* FeNi2 in I41/amd: MACE-MPA-0 (machine-learned potential) VRH shear modulus G 93.09 GPa, E_VRH 240.8 GPa, c11 278.3 GPa, c12 157.9 GPa, c13 151.6 GPa, c33 268.4 GPa
* Mg2ScAu4Al in R-3m: HISS density of states N(E) averaged over approximately E_F ± 0.4 eV 0.283 states/eV per atom
* K2MgCl2I2 in I4/mmm, neutral magnesium monovacancy (VMg), 35-atom cell: HISS theoretical largest gap near E_F 4.936 eV, theoretical electronic gap between occupied and empty levels 0.362 eV, M_tot per cell 2 μ_B, largest atomic spin magnetic moment 0.744 μ_B
* Ti2Rh in I4/mmm, lithium substituting for rhodium (LiRh), 1 in 9: r2SCAN substitution energy E_sub 2.41 eV
* V3Cr3Mn2 in Pmmm, neutral V vacancy (site 3 of 3), 32-atom cell: PBEsol density of states N(E) averaged over approximately E_F ± 0.4 eV 0.773 states/eV per atom
* MgPbSSe (11-20) surface in P-6m2, 5.9 Å film: r2SCAN avg. NN distance r_NN 2.630 angstrom, geometric slab thickness excluding atomic radii 4.245 angstrom, shortest interatomic contact 2.423 angstrom
* In2Ge2O7 in Fd-3m: B3LYP theoretical largest gap near E_F 3.136 eV, theoretical electronic gap between occupied and empty levels 3.136 eV [measured: In2Ge2O7 (C2/m): band gap = 4.43 eV]
* Ca9Mg9Pd16Au2Si18 in C2/m, far pair: PBEsol density of states N(E) averaged over approximately E_F ± 0.4 eV 0.417 states/eV per atom